DFT results

1. RuNi (No. 166): GGA-PBEsol DOS near EF (about ±0.2 eV) 1.313 states/eV per atom, average electron speed at the Fermi level 3.711 10⁵ m/s, directionally averaged bare plasma frequency 7.551 eV, unscreened plasma energy in the basal plane 7.953 eV, ωp ∥ c 6.676 eV, (ρλ)_avg over directions 4.598 10⁻¹⁶ Ω m²
2. V3S2 (R32): GGA-PBEsol density 5.206 g/cm3, average distance from each atom to its closest neighbor 2.261 Å, a 5.102 Å, unit-cell edge length c 9.210 Å, mean V-site bond distance (CN = 8) 2.613 Å